Pd3Te2, slab cut parallel to the (010) plane, ~11 Å thick, outermost Te replaced by Se; HSE06; computed band gap: 0.00 eV
RbK2NbO4 (100) surface (I-42m), d_slab = 5.9 Å; r²SCAN (remark: doubtful: it includes the strain energy of another functional's geometry); surface energy: 0.32 J/m²
Cu2In2Sb (100) surface (C2/m), d_slab = 12.9 Å; r²SCAN; density of states within about 0.2 eV of the Fermi level: 0.427 states/eV per atom
SrAs2O6 (P6_3/mcm); r²SCAN; formation energy: -1.94 eV per atom
CaY5Ru4 (101) surface (P4/mmm), d_slab = 10.0 Å; r²SCAN; surface energy: 1.65 J/m²
Mg2Ga (P-62m), Sn(Mg) defect (13-fold site), 1/18 substitution; r²SCAN; substitution energy: 0.62 eV
ZrNbRuC (P-6m2), (11-20) surface, 7.8 Å film; PBEsol; computed band gap: 0.00 eV
Au4Ga3Sb3 (P3m1), Zn(Au) defect (site 3 of 4), 1/12 substitution; MACE-MPA-0 (machine-learned potential); substitution energy: 0.45 eV
Ca2Mg2Ag5Au3In4 (Cm); PBEsol; mean distance from Au to its 11 nearest neighbours: 3.032 Å; mean distance from Ag to its 11 nearest neighbours: 3.045 Å
InGa6P3As4 (P1), neutral P-on-As antisite (site 4 of 4), 28-atom cell; HISS; computed widest gap near the Fermi level: 1.985 eV; computed gap between filled and empty levels: 1.985 eV
CaLaRh4In2 (P-6m2); PET-OMAD-S (machine-learned potential); lowest optical phonon at the zone centre (negative if imaginary): 47.28 cm⁻¹
NiSe (P-3m1), V(Ni)^{0} defect, periodic cell with 36 atoms; rVV10; density of states within about 0.4 eV of the Fermi level: 0.940 states/eV per atom
NbMoAl6 (010) surface (C2/m), d_slab = 9.7 Å; r²SCAN; mean distance to the nearest neighbour: 2.650 Å; distance between the film's outermost nuclei: 7.811 Å; shortest distance between two atoms: 2.528 Å
TiCu7Al5 (C2); LDA; density of states within about 0.4 eV of the Fermi level: 0.375 states/eV per atom
Zr4AuAg (P4/mmm); PBEsol; bulk modulus: 122 GPa
Ta5W2CN6 (P3m1), Ti(W) defect (site 2 of 2), 16.7% Ti substitution; HSE06; density of states within about 0.4 eV of the Fermi level: 0.201 states/eV per atom
Ta3Co6AsP5 (P31m), middle one of the dopant pairs; r²SCAN; density of states within about 0.4 eV of the Fermi level: 0.559 states/eV per atom; interaction energy of the pair (negative for attraction): -0.030 eV
Mg2LaAs2 (P-3m1); PBEsol; lowest optical phonon at the zone centre (negative if imaginary): 118.8 cm⁻¹
RuCo2Ni2 (C2/m); HSE06; density of states within about 0.2 eV of the Fermi level: 0.437 states/eV per atom; spin polarisation near the Fermi level: -44.38 %; largest spin moment on one atom: 2.009 μB
Ag2CuSnSe4 (100) surface (I-4), d_slab = 14.7 Å; r2SCAN+D3(BJ); computed band gap: 0.00 eV
OsAl2 (101) surface (I4/mmm), d_slab = 8.9 Å; LDA; surface energy: 2.71 J/m²
Sb16TeSe5 (P2/m); r2SCAN+rVV10; density: 6.283 g/cm³; mean distance to the nearest neighbour: 2.894 Å; lattice constant a: 7.313 Å; lattice constant b: 4.240 Å; lattice constant c: 21.19 Å; β of the conventional cell: 96.44 °
Sr2CuGe2O7 (100) surface (P-42_1m), d_slab = 12.4 Å; PET-OMat-S (machine-learned potential); surface energy: 0.89 J/m²
TaMoSe4 (C2/m); r2SCAN+D3(BJ); volume: 21.3 Å³ per atom
VNi2Zn (Cmmm); PET-OMat-S (machine-learned potential); bulk modulus: 168 GPa
Pt3Ni (11-20) surface (R-3m), d_slab = 5.4 Å; HSE03; work function: 5.15 eV
Y4Ga2N (I4/mmm); PBEsol; elastic constant C33: 128.3 GPa; elastic constant C44: 17.71 GPa; Poisson's ratio (Hill average): 0.301; longitudinal speed of sound in a polycrystal: 4.860 km/s; transverse speed of sound in a polycrystal: 2.595 km/s; elastic Debye temperature: 305.4 K
Mg2PdAl (0001) surface (P6_3/mmc), d_slab = 17.2 Å; r2SCAN+SOC; work function: 3.07 eV
Co3Pt4Ni2 (C2/m); PBEsol; lowest optical phonon at the zone centre (negative if imaginary): 89.99 cm⁻¹
YSc5AlN7 (Cm), Y(Sc)^{0} defect (site 4 of 5), 28-atom cell, chemical potentials of the pure elements; r²SCAN; formation energy: 0.95 eV
Mn2PAs (Pmn2_1); PBEsol; volume: 12.5 Å³ per atom
Ba2Ca2SbBiS (100) surface (I4mm), d_slab = 10.4 Å; HSEsol; ionization energy: 3.15 eV